Computed values

At the r2SCAN+U+rVV10 level, C10H20MnO12 (P-1) shows a number of electrons in occupied 3d states per Mn atom of 5.2, a mean energy of the filled manganese 3d states measured from the valence band edge of -2.23 eV, a number of electrons in occupied 1s states per H atom of 0.5, a mean energy of the filled hydrogen 1s states measured from the valence band edge of -7.23 eV, a number of electrons in occupied 2p states per C atom of 2.5 and a mean energy of the filled carbon 2p states measured from the valence band edge of -5.69 eV.
According to r2SCAN, Sr2Sc2Ge2O (I4/mmm) has a bulk modulus of 62 GPa.